[r2SCAN+rVV10] W(100) (Im3̄m) with an orthorhombic BaAg₂(011) overlayer, fit 3: work of separation = 2.26 J/m², shortest distance across = 2.77 Å, contact potential = -2.05 eV
[r2SCAN+rVV10 with HSE06 band edges] cubic ScPdSb(100)/tetragonal NdOBr(001) stack (remark: 4f levels left out): valence offset (film less substrate) = 4.35 eV, conduction offset (film less substrate) = -0.743 eV
[r2SCAN+rVV10 with HSE06 band edges] cubic GaP(110) with a hexagonal Ta₄AlC₃(0001) overlayer (remark: this method failed a lab check: a barrier's change between two metals on one substrate): electron barrier = 0.793 eV, hole barrier = 1.42 eV
[r2SCAN+rVV10] Pd(111) deposited on corundum-structured Ga₂O₃(011̄2): spacing = 2.06 Å